Computed values

* H elimination from cyclo[CH2CH2CH2CHCH2CH2CHCH]* on Ir(111) to give cod* + H*, cod: 1,5-cyclooctadiene: RPBE//rev-vdW-DF2 activation barrier from the adsorbed reactant 0.79 eV
* elementary step TaCl3* + * → TaCl2* + Cl* on TaSi2(10-12) with Si termination: RPBE//rev-vdW-DF2 (remark: the surface itself rearranges; may be bound too weakly, as this method favours another spin; the saddle is mainly another motion than the bond's breaking) activation barrier from the adsorbed reactant 0.34 eV
* the reaction Ru(OH)* → RuO* + H* on Ru(0001): r2SCAN+rVV10//rev-vdW-DF2 (remark: the same calculation in rev-vdW-DF2 missed its lab check) activation barrier from the adsorbed reactant 1.30 eV
* the reaction Nb(CH3NCH2)(N(CH3)2)* → Nb(N(CH3)2)* + CH3NCH2* on Si-terminated NbSi2(10-12): r2SCAN+rVV10//rev-vdW-DF2 (remark: the same calculation in rev-vdW-DF2 missed its lab check; the saddle has no imaginary mode on a rigid slab) activation barrier from the adsorbed reactant 1.35 eV
* reaction chd* → cyclo[CH2CHCHCHCHCH]* + H* on Al-terminated Al3Ti(110), chd: 1,3-cyclohexadiene: RPBE//rev-vdW-DF2 (remark: the reactant is unbound in this method, so this means little) activation barrier from the adsorbed reactant 1.04 eV
* surface dissociation step C2H2(ad) → 2 CH(ad) on TiN(100), N/Ti termination: optB88-vdW//rev-vdW-DF2 (remark: the same calculation in rev-vdW-DF2 missed its lab check) activation barrier from the adsorbed reactant 1.53 eV, energy of the transition state relative to the gas-phase reactant 0.85 eV
* reaction Mo((CH3)3CN)(N(CH3)2)2* → Mo(N(CH3)2)2* + (CH3)3CN* on Si-terminated tetragonal MoSi2(112): RPBE//rev-vdW-DF2 (remark: the barrier may be far too high, as the path may not begin at the reactant's lowest pose) activation barrier from the adsorbed reactant 1.12 eV
* elementary step SiF3I* + * → SiF3* + I* on CoSi2(111) with Si termination: RPBE//rev-vdW-DF2 (remark: the reactant is unbound in this method, so this means little) activation barrier from the adsorbed reactant 0.74 eV
* the reaction HCO* → CH* + O* on Al/Ni-terminated NiAl(110): RPBE//rev-vdW-DF2 activation barrier from the adsorbed reactant 0.80 eV
* SiCl* dissociation to Cl* and Si* on the Cu(111) surface: r2SCAN+rVV10//rev-vdW-DF2 (remark: the same calculation in rev-vdW-DF2 missed its lab check) activation barrier from the adsorbed reactant 0.64 eV
* reaction MoCp(CO)2(NO)* → Mo(cyclo[CCHCHCHCH])(CO)2(NO)* + H* on Mo(111): optB88-vdW//rev-vdW-DF2 (remark: the same calculation in rev-vdW-DF2 missed its lab check; the barrier may be too low, as DFT didn't follow the whole path; it probably has a faster way to split) activation barrier from the adsorbed reactant 1.03 eV, energy of the transition state relative to the gas-phase reactant -4.29 eV
* Ta(CH3)3Cl2* → Ta(CH3)2Cl2* + CH3* on TaN(10-11) (ε phase, N-term.): rev-vdW-DF2 (remark: this method missed its lab check; it probably has a faster way to split; further bonds break past the saddle) activation barrier from the adsorbed reactant 0.09 eV, energy of the transition state relative to the gas-phase reactant -3.38 eV
* elementary step SiCl2F2* + * → SiCl2F* + F* on Mo5Si3(110) with Si termination: optB88-vdW//rev-vdW-DF2 (remark: the same calculation in rev-vdW-DF2 missed its lab check) activation barrier from the adsorbed reactant 0.99 eV, energy of the transition state relative to the gas-phase reactant 0.55 eV
* AlH3* -> AlH2* + H* on γ-TiAl(110) with Al termination: r2SCAN+rVV10//rev-vdW-DF2 (remark: the same calculation in rev-vdW-DF2 missed its lab check; the slab's lower magnetic state isn't used) activation barrier from the adsorbed reactant 0.01 eV, energy of the transition state relative to the gas-phase reactant -2.28 eV
* dissociation step *Rh(C2H5)(PF3)2 → *Rh(PF3)2 + *C2H5 on the (111) facet of Rh: r2SCAN+rVV10//rev-vdW-DF2 (remark: the same calculation in rev-vdW-DF2 missed its lab check; the slab's lower magnetic state isn't used) activation barrier from the adsorbed reactant 0.46 eV
* dissociation step *Si(CH3)2(OH) → *Si(CH3)2 + *OH on the (110) facet of W: RPBE//rev-vdW-DF2 activation barrier from the adsorbed reactant 0.63 eV